Computed values

PET-OMAD-S (machine-learned potential) run on V3Co7 intermetallic (C2/m), +1% (100) biaxial strain, out-of-plane dimension fixed finished: energy relative to the unstrained cell = 3.771 meV/atom, mean in-plane stress, positive in tension = 5.627 GPa
PET-OMat-S (machine-learned potential) run on BiNbO4 (bismuth niobate) (Cmc2_1), uniaxially strained by +2% along [100] finished: energy relative to the unstrained cell = 4.123 meV/atom, uniaxial stress, positive in tension = 4.607 GPa
r²SCAN run on Sr2HfNiO6 (strontium hafnium nickel oxide) (P4/mmm), -2.25% biaxial strain parallel to (110) (remark: doubtful) finished: energy relative to the unstrained cell = 13.79 meV/atom
BEEF-vdW run on Ge3 In4 Pb1 Te4 (Pm), +2.25% (001) biaxial strain, out-of-plane dimension fixed finished: energy relative to the unstrained cell = 6.939 meV/atom, mean in-plane stress, positive in tension = 1.363 GPa
r²SCAN+rVV10 run on C4H16Cl6N2Pt (Immm), -2.4% [100] uniaxial strain, lateral dimensions fixed finished: energy relative to the unstrained cell = 0.600 meV/atom, uniaxial stress, positive in tension = -0.651 GPa
CHGNet 0.3.0 (machine-learned potential) run on Co6HfZr2Si6 (cobalt hafnium zirconium silicide) (C2/m), +1.8% [010]/[001] shear strain finished: energy relative to the unstrained cell = 0.876 meV/atom, shear stress = 1.113 GPa
EAM (force field) run on TiPdNi4 intermetallic (F-43m), uniaxially strained by -1.2% along [001] finished: energy relative to the unstrained cell = 0.863 meV/atom, uniaxial stress, positive in tension = -1.825 GPa
r²SCAN run on scheelite calcium tungstate, uniaxially strained by -1.5% along [001] finished: energy relative to the unstrained cell = 1.258 meV/atom, uniaxial stress, positive in tension = -1.795 GPa
EAM (force field) run on L11 PtCu (R-3m), +0.8% biaxial strain in the (10-10) plane finished: energy relative to the unstrained cell = 1.096 meV/atom, mean in-plane stress, positive in tension = 1.709 GPa
MACE-MPA-0 (machine-learned potential) run on La2MnZnAs2S2 (P-4m2), +1% biaxial strain in the (100) plane, other dimensions held finished: energy relative to the unstrained cell = 1.578 meV/atom, mean in-plane stress, positive in tension = 1.069 GPa
r²SCAN run on Al3 As1 N2 (Cmc2_1), +2.25% (001) biaxial strain, out-of-plane dimension fixed finished: energy relative to the unstrained cell = 14.97 meV/atom, mean in-plane stress, positive in tension = 7.681 GPa
PET-OMAD-S (machine-learned potential) run on Ni5GaP (nickel gallium phosphide) (P4/mmm), -2% biaxial strain parallel to (100) finished: energy relative to the unstrained cell = 8.324 meV/atom, mean in-plane stress, positive in tension = -6.206 GPa
MACE-MPA-0 (machine-learned potential) run on CuCr5Se8 (copper chromium selenide) (F-43m), -2.4% biaxial strain parallel to (001) finished: energy relative to the unstrained cell = 5.964 meV/atom, mean in-plane stress, positive in tension = -1.934 GPa
EAM (force field) run on Zr2PdCu (P4/mmm), +2% uniaxial strain along [110] (remark: doubtful: it relaxed to a cell whose proportions differ from the given one's by over 8%) finished: energy relative to the unstrained cell = 1.531 meV/atom, uniaxial stress, positive in tension = 1.384 GPa
HSE06 run on Cd5 S1 Se5 Zn1 (P3m1), -3% biaxial strain parallel to (0001) (remark: doubtful: two programs disagree under PBEsol) finished: energy relative to the unstrained cell = 14.66 meV/atom
PBEsol run on Ge6Se5Te (C2/m), +3% uniaxial strain along [100] finished: energy relative to the unstrained cell = 4.586 meV/atom, uniaxial stress, positive in tension = 2.313 GPa
r²SCAN run on Ba2La2O5 (P21/c), +0.75% biaxial strain in the (001) plane finished: energy relative to the unstrained cell = 0.670 meV/atom, mean in-plane stress, positive in tension = 0.964 GPa
SevenNet-0 (machine-learned potential) run on Y4CdAuZn2 (Pmm2), +1.5% biaxial strain in the (100) plane finished: energy relative to the unstrained cell = 2.461 meV/atom, mean in-plane stress, positive in tension = 1.088 GPa
PET-OMat-S (machine-learned potential) run on MnCu3Fe6Al6 intermetallic (C2), +1% (010) biaxial strain, out-of-plane dimension fixed finished: energy relative to the unstrained cell = 2.508 meV/atom, mean in-plane stress, positive in tension = 3.222 GPa
MACE-MPA-0 (machine-learned potential) run on CeCuHf2N4 (cerium copper hafnium nitride) (Cmcm), +1.6% biaxial strain parallel to (001) finished: energy relative to the unstrained cell = 7.318 meV/atom, mean in-plane stress, positive in tension = 5.804 GPa
GAM run on delafossite silver indium oxide, -2% biaxial strain parallel to (11-20) finished: energy relative to the unstrained cell = 9.190 meV/atom, mean in-plane stress, positive in tension = -4.535 GPa
PBEsol run on PbTi3O7 (P21/m), -1.5% uniaxial strain along [010] finished: energy relative to the unstrained cell = 1.905 meV/atom, uniaxial stress, positive in tension = -3.276 GPa
MS-B86bl run on Al1 In6 P5 Sb2 (R3m), +1.2% biaxial strain parallel to (0001) finished: energy relative to the unstrained cell = 3.036 meV/atom, mean in-plane stress, positive in tension = 1.357 GPa
r²SCAN run on alpha-lead dioxide (Pbcn), uniaxially strained by +0.8% along [001] finished: energy relative to the unstrained cell = 0.283 meV/atom, uniaxial stress, positive in tension = 1.013 GPa